At the RPBE ΔSCF on r²SCAN+rVV10 geometries level, a surface Ti atom (bonded to 8 Si, and to F of the adsorbate; 0.1 Å above the adsorbate-free surface's top heavy atom) beside intact adsorbed MoF6 on bare (001) surface of C54-TiSi2 (coverage 0.64 per nm²) (remark: its lab check passed, but had no case like this; the thin slab distorts; the surface is metastable, as it has a lower form; partly dissociated, with a bond stretched by over 18%; at best metastable, as a reacted form is lower; a bond of the surface opens) shows a core-level Ti 2p3/2 binding-energy shift (relative to the substrate's own line) of 0.80 eV.